DFT results

C on Al's site next to interstitial O in α-Al2O3 (R-3c) (charge 0, spin 1/2, about C1 symmetry, nucleus: Al with 6 O at 1.82 to 2.05 Å, 1.82 Å from the atom with the most spin) was studied in HSE (remark: this charge is never the stable one; the isotropic part lacks core polarization), where its ²⁷Al isotropic hyperfine coupling constant equals -15.4 MHz and its ²⁷Al anisotropic hyperfine constant b (A∥ = a + 2b) equals 0.94 MHz.
The Ge_{N} defect in AlN (charge 0, spin 1/2, about C1 symmetry, nucleus: Al with 3 N at 1.88 to 1.89 Å and 1 Ge at 2.26 Å, 2.26 Å from the atom with the most spin) was studied in PBEsol on HSE06 geometries (remark: the isotropic part lacks core polarization), where its ²⁷Al isotropic hyperfine coupling constant equals -10.8 MHz and its ²⁷Al anisotropic hyperfine constant b (A∥ = a + 2b) equals 0.61 MHz.